formula  space group  case  theory  remark  result
A15 vanadium-gallium  -  -  rVV10  doubtful  magnetic moment 0.09 μB/atom
TaHf  Pm-3m  -  LDA (VWN)  -  theoretical band gap 0.00 eV
PdCoB<sub>2</sub>  P2<sub>1</sub>/c  -2% uniaxial strain along [010]  PBEsol  -  longest distance from B to its first shell of neighbours 1.830 Å; mean transverse strain 0.904 %
Ti<sub>3</sub>HfO<sub>8</sub>  P422  -  PBEsol  -  volume 9.9 Å³/atom
VBiCl<sub>6</sub>  R-3  -  PBEsol  -  volume 24.1 Å³/atom
Ag2MgCl2I2  I4/mmm  at 1.5 GPa  PBEsol  -  theoretical band gap 1.39 eV
Fe<sub>2</sub>MoCrTi<sub>4</sub>  P4/mmm  -  r2SCAN  -  density 6.813 g/cm³; mean distance to the nearest neighbour 2.594 Å; lattice constant a 4.229 Å; lattice constant c 6.149 Å; mean distance from the Fe site to its 8 nearest neighbours 2.572 Å
Sn<sub>7</sub>S<sub>5</sub>Se<sub>2</sub>  C2/m  -  r2SCAN+rVV10  -  formation energy -0.47 eV/atom